DFT results

We ran HSE06 on La$_6$AgGa(100) (I4/mmm, No. 139) (8.0 Å film) (remark: doubtful: it includes the strain energy of another functional's geometry) and found that its surface energy σ is 0.70 J/m2.